DFT results

baddeleyite (ZrO$_2$), Ga$_{Zr}$-Hf$_{Zr}$ associate, charge 0, spin 1/2, about C1 symmetry, nucleus: Zr with 7 O at 2.05 to 2.29 Å, 2.29 Å from the atom with the most spin / PBEsol on HSE06 geometries (remark: a lower, rearranged state exists) / quadrupole coupling eQVzz/h of ⁹¹Zr -32.0 MHz / net spin on the atom (in its Voronoi cell) -0.012 electrons